DFT results

Co5SiB2 in I4/mcm, (111) surface / r2SCAN meta-GGA / surface energy 2.53 J/m²
Fe₂NiO₆Si in Cmme / r2SCAN+U / calculated band gap 1.59 eV
Bi₄Pd₃S₁₀ in P2/m / the learned potential PET-MAD, at its own relaxed structure and not DFT's / volume in a learned potential, at its own relaxed structure 23.95 Å³ per atom / formation energy in a learned potential, at its own relaxed structures -0.338 eV per atom / energy above rivals in a learned potential, at its own relaxed structures 87 meV per atom
B₃PtZr₃ in P2/m / r2SCAN meta-GGA / formation energy -0.97 eV per atom
CsNiO₂ in I4̄2d / r2SCAN+U / density 5.27 g/cm³ / energy above competing phases 79 meV/atom
F₁₈H₃Li₂NaTi₃ in P1 / r2SCAN0 / calculated least direct gap 7.99 eV / density 2.57 g/cm³ / energy above competing phases 43 meV/atom
Gd₃O₂₃Y₁₃ in P1, U: 5, valence: 3 / r2SCAN+U, with Gd³⁺ and U = 5 eV / position of the highest filled 4f level by r2SCAN+U -7.8 eV / position of the lowest empty 4f level by r2SCAN+U 3.9 eV
Cu₂FeHf in P1 / r2SCAN meta-GGA / density 10.89 g/cm³ / energy above competing phases 22 meV/atom / cohesive energy 4.87 eV/atom / states at Fermi level 0.53 per eV per atom